DFT results

formula	space group	case	method	result
merenskyite (PdTe2)	-	P = 3 GPa	GGA-PBE	lowest optical phonon at the zone centre (negative if imaginary) 75.64 cm⁻¹
MgGeI4	-	sheet, on the lattice of CdGeI4	GGA-PBEsol	lowest optical phonon at the zone centre (negative if imaginary) 49.03 cm⁻¹
ordered Cd0.5Hg0.5Te	#156	-3% axial strain along [11-20] at fixed cross-section	Stillinger-Weber (force field)	lowest optical phonon at the zone centre (negative if imaginary) 44.88 cm⁻¹
WRe	#65	-1% equibiaxial strain in (100)	EAM (force field)	lowest optical phonon at the zone centre (negative if imaginary) 123.4 cm⁻¹
YBiSbO4Br	#139	(001) in-plane biaxial strain of +1.5%, no out-of-plane cell relaxation	PET-OMat-S (machine-learned potential)	lowest optical phonon at the zone centre (negative if imaginary) 48.24 cm⁻¹
GeSiO4	P21212	-1.2% biaxial strain in the (100) plane	GGA-PBEsol	lowest optical phonon at the zone centre (negative if imaginary) 235.6 cm⁻¹; mean electronic relative permittivity 3.920; long-wavelength refractive index (mean over directions) 1.980
BVC2	P63mc	-	PET-OMat-S (machine-learned potential)	lowest optical phonon at the zone centre (negative if imaginary) -86.25 cm⁻¹
cubic PbTiO3	Pm-3m	at 16 GPa	GGA-PBEsol	lowest optical phonon at the zone centre (negative if imaginary) -92.12 cm⁻¹